Within r²SCAN+rVV10, CdZn4Se4S (space group R3m) is found to have a ΔEf of -0.8 eV atom⁻¹.
the (010) Ba₅GeBr₅ surface (space group C2/m, no. 12) was studied in r²SCAN, where its vacuum work function equals 1.6 eV.
Zn2Si2SbAs3 (space group C2) was studied in strained cells' stresses (r²SCAN+rVV10), where its longitudinal modulus used as AMSET input equals 133 GPa.
Cu₂Sn (space group P6₃/mmc, no. 194) was studied in vdW-DF3-opt2, where its total magnetic moment per atom equals 0.0 μB per atom.
Within r²SCAN+rVV10, Cs₂SmF₅ (space group Pnma, no. 62) is found to have a K0 of 25 GPa.
In₃GaTi₂O₁₀ (space group P2₁, no. 4) (gap: G0W0, wavelength: 248, period: 100, width: 30, height: 150) was studied in Meep, on r²SCAN+U with the gap of G₀W₀@r²SCAN, where its extinction ratio of the wire-grid polariser at a wavelength of 248 nm equals 14.8 dB and its WGP transmittance at 248 nm equals 56 %.
Within r²SCAN+rVV10, NdYI₃ (space group C2/m, no. 12) is found to have a κL along a at 300 K (BTE, r2SCAN) of 0.69 W m-1 K-1, a component of the lattice thermal conductivity tensor along b at 300 K (DFT-r2SCAN, BTE) of 3.19 W m-1 K-1, a phonon thermal conductivity along the c axis at 300 K from r2SCAN Boltzmann transport calculations of 1.06 W m-1 K-1, a phonon MFP at 50% of cumulative κL at 300 K from the Boltzmann transport equation with r2SCAN of 20.8 nm, a r2SCAN-BTE orientationally averaged lattice thermal conductivity at 300 K in the isotopically pure limit of 1.87 W m-1 K-1 and a Γ_4ph/Γ_total of heat-carrying phonons at 300 K (r2SCAN, BTE) of 5.7 %.
the (331) InAl₇As₈ surface (space group F4̄3m, no. 216) was studied in r²SCAN (remark: may be polar), where its surface energy equals 1.0 J/m^2.